DFT results

At the r2SCAN meta-GGA level, Si (space group Fd-3m) (under a constant hydrostatic pressure of 4 GPa, in tension along [111], other stresses relaxed, stress and strain counted from the hydrostatic state) shows a deformation enthalpy at 1% elongation of 1.2 meV per atom, a deformation enthalpy at 2.5% elongation of 7.6 meV per atom, a deformation enthalpy at 5% elongation of 29.9 meV per atom, a deformation enthalpy at 7.5% elongation of 65.5 meV per atom, a deformation enthalpy at 10% elongation of 113.2 meV per atom and a deformation enthalpy at 12.5% elongation of 171.2 meV per atom.
At the detailed balance with unit sticking on r2SCAN+rVV10//rev-vdW-DF2 level, SiBr(CH₃)₃ on Mo(110) (remark: the same calculation in rev-vdW-DF2 missed its lab check on binding energies) shows a log10 of the rate constant for desorption in s⁻¹ at 200 °C of 6.6, a log10 of the rate constant for desorption in s⁻¹ at 300 °C of 8.2 and a log10 of the rate constant for desorption in s⁻¹ at 400 °C of 9.2.
According to DFT (PBEsol), a substitutional palladium dopant (PdCu) in Cu (remark: this method missed its lab check) has a defect relaxation volume of 3.8 Å^3, a dE_f/dε for biaxial strain in the (111) plane, tension positive of -51 meV/% and a ∂E_form/∂ε for [100] uniaxial loading with free lateral relaxation, tensile strain positive of -7 meV/%.
According to r2SCAN+rVV10, a short-circuited Pd(111)/ZrO₂(001)/Pd(111) capacitor with a polar Pca2_1 film (8 cation planes thick, fcc Pd strained to fit the film, abrupt single-domain model, polarization counted from cubic fluorite, planes counted from the interface that the polarization points away from) (remark: not checked against measurements; the electrode is strained by up to 5.9%) has a cation ⟨q_Bader⟩ in cation layer 1 of 2.60 e, a cation ⟨q_Bader⟩ in cation layer 2 of 2.68 e, a cation ⟨q_Bader⟩ in cation layer 3 of 2.68 e, a cation ⟨q_Bader⟩ in cation layer 4 of 2.68 e, a cation ⟨q_Bader⟩ in cation layer 5 of 2.68 e and a cation ⟨q_Bader⟩ in cation layer 6 of 2.68 e.
According to PBEsol ΔSCF on r2SCAN+rVV10 geometries, an O atom (bonded to H and C, and to Ta of the surface) of intact adsorbed acetic acid on bare cubic TaN(100), distorted (coverage 0.65 per nm²) (remark: not checked against measurements; the thin slab distorts; the surface is metastable, as it has a lower form; the slab is probably too thin, so it may be 0.4 eV off; at best metastable, as a reacted form is lower) has an O 1s core-electron binding energy shift (ΔCEBE) from the O with bonded neighbours H and C in AcOH vapour, once the pre-adsorption work function is added to the surface value of -3.07 eV.
According to harmonic transition-state theory on optB88-vdW//rev-vdW-DF2, the reaction Al(EtCp)I* → Al(EtCp)* + I* on Al/Ir-terminated IrAl(110) (remark: the same calculation in rev-vdW-DF2 missed its lab check on barriers; the barrier may be far too high, as the path may not begin at the reactant's lowest pose; no saddle, as the path falls straight to the products) has a log10 of the forward rate coefficient in s⁻¹ at 200 °C of 10.1, a log10 of the forward rate coefficient in s⁻¹ at 300 °C of 10.8, a log10 of the forward rate coefficient in s⁻¹ at 400 °C of 11.3 and a log10 of the reverse rate constant in s⁻¹ at 300 °C, per site at unit coverages of 7.2.
At the ωB97M-V/SMD//B3LYP-D4 with no outer waters level, the aqueous complexation reaction [Ce(H₂O)₈]³⁺ + H₂PO₄⁻ = [Ce(H₂PO₄)(H₂O)₇]²⁺ + H₂O (ligand, in any protonation state: phosphate) (remark: this method missed its lab check; the method's mean absolute error on like measurements is 8.1 log units) shows a log₁₀ K_bind (25 °C) of 4.9 and a standard free energy of reaction (ΔG°_r, 25 °C) of -27.9 kJ mol⁻¹.
According to DFT (PBEsol), ZrO₂ (Pca2₁) doped with Ti at 6.25% of the cation sublattice ((111) film at +1% biaxial strain, one quasi-random Zr30Ti2O64 cell, uniform polarization reversal through the tetragonal structure) (remark: the same calculation in r2SCAN+rVV10 missed its lab check; real films switch at far lower fields) has a forward intrinsic coercive field (maximum-slope estimate from the switching path) of 8.1 MV/cm and an intrinsic coercive field from the maximum slope of the switching path, backward of 10.9 MV/cm.
At the optB88-vdW//r2SCAN+rVV10 level, the reaction Ta(NMe2)5 → C10H29N5Ta* + H* (by C-H scission; Ta(NMe2)5 = pentakis(dimethylamido)tantalum) at a full inhibitor layer of butanethiol (bound by BuSH → C4H9S* + ½ H2; 5.7 per nm²) on Ru(0001) (clean surface) (1.57 nm² cell) (remark: not checked against measurements; a surface atom is drawn up, over an unknown barrier; from a constrained structure, not a true saddle) shows an E_TS relative to the separated reactants of 5.48 eV, an energy barrier with respect to the adsorbed state of 6.37 eV and a change in transition-state energy on inhibition, inhibited minus uninhibited, most favourable site on each surface of 6.79 eV.
At the DFT (PBEsol) level, magnesium and tantalum co-doped AlN, hexagonal BN-like polymorph with planarity enforced, 25% and 12.5% of cation sites respectively (clamped to the wurtzite phase's (0001) plane at -1% biaxial strain, one quasi-random Al30Mg12Ta6N48 cell) (remark: not checked against measurements) shows an a-axis lattice parameter of 3.194 Å and a cell length c of 4.508 Å.
At the PW6B95-D3(BJ)//ωB97X-D3(BJ) level, the gas-phase addition reaction of MoO₂Cl₂ with BCl₃ giving MoO(BCl₂O)Cl₃ (remark: not checked against measurements) shows an enthalpy change of the reaction at 298 K of -50.4 kJ mol⁻¹.
According to r2SCAN on HSE06 geometries, the tungsten–vacancy complex (WIn–VIn) in InGaZnO₄ (space group P2/m, #10) (Ga and Zn ordered in rows, charge +2, spin 1, on the In site with 6 O at a mean 2.19 Å and the In site with 6 O at a mean 2.19 Å, about C2 symmetry, nucleus: In with 6 O at 2.13 to 2.21 Å, 2.19 Å from the atom with the most spin) (remark: the isotropic part lacks core polarization) has a ¹¹⁵In isotropic hyperfine constant of -95.9 MHz and a b(¹¹⁵In) (A∥ = a + 2b) of 1.29 MHz.
According to r2SCAN meta-GGA, m-ZrO₂ (space group P21/c) with substitutional Al at 6.25% of cation sites and F at 3.12% of anion sites (stress-free, one quasi-random Zr30Al2O62F2 cell) (remark: not checked against measurements) has an average ion-clamped dielectric constant ε_∞ of 4.70.
At the r2SCAN ΔSCF on r2SCAN+rVV10 geometries level, a C atom (bonded to 3 H and C) of gaseous propene (isolated molecule) shows a C 1s binding energy (referenced to the vacuum level, calibrated to one measured line) of 290.88 eV, a C 1s XPS peak shift in binding energy, referenced to C with 4 bonded H neighbours in CH₄ vapour of 0.03 eV, a C 1s XPS shift due to initial-state effects, relative to C with 4 bonded H neighbors in CH₄ vapor of 0.47 eV and a screening contribution to the C 1s binding energy shift with respect to C bound to 4 H atoms in gaseous CH₄ of -0.44 eV.
At the HSE06 on r2SCAN geometries level, an O atom (bonded to 1 In and 3 Zn; 3.13 Å from the defect) at an O vacancy holding two H (charge +2; as one H on metal and a hydroxyl; the missing O was bonded to 1 In, 1 Ga and 2 Zn; nearest metals Zn at 1.8 Å, Zn at 2.0 Å, Ga at 2.2 Å, In at 2.9 Å and Zn at 3.3 Å) in amorphous multicomponent oxide with In, Ga and Zn cations in a mole ratio of 2:1:2 (remark: such values missed their lab check; a learned potential made the glass) shows a C_Q (e²qQ/h) of ¹⁷O of -1.46 MHz.
At the r2SCAN+rVV10 level, single Y atom on Se-deficient freestanding monolayer 1T-PtSe₂, one Se atom removed from the top surface (where it lands from above) (remark: this method missed its lab check) shows a z − z_mid, with z_mid the mid-plane of the sheet of 1.44 Å.